formula & space group & functional & shear elastic modulus [GPa] & E [GPa] \\
\hline
AgZn3 & Pnma & r²SCAN & 37 & 98 \\
Ge$_{2}$SiAs$_{3}$ & C2/m & r2SCAN+rVV10 & 24 & 58 \\